LaSc2Pd2 intermetallic in I4/mmm, No. 139 by DFT-r2SCAN -> CIE 1976 lightness 78, a* value 0.00, yellowness (b*) 14, CIELAB chroma C* 14
cesium silver cadmium chloride Cs3Ag2CdCl9 in P-3m1, No. 164 by r2SCAN+rVV10 -> CIE 1976 lightness 22, a* value 21, yellowness (b*) 8, CIELAB chroma C* 22